Simulation summary

crystal & symmetry & case & functional & remark & specific surface energy [J/m^2] \\
\hline
monoclinic TiPt2Zn2 & C2/m, #12 & (110) surface, thickness t = 9.8 Å & r2SCAN+SOC & doubtful: it includes the strain energy of another functional's geometry & 2.07 \\
tetragonal Nb2Ru & I4/mmm, #139 & (001) surface, thickness t = 19.1 Å & r2SCAN & - & 3.32 \\
rhombohedral Li2CaAg2P2 & R-3m, #166 & (11-20) surface, thickness t = 10.6 Å & HSE06 & doubtful: it includes the strain energy of another functional's geometry & 0.87 \\
orthorhombic MgScZn3 & Cmcm, #63 & (001) surface, thickness t = 4.3 Å & r2SCAN+rVV10 & - & 1.44 \\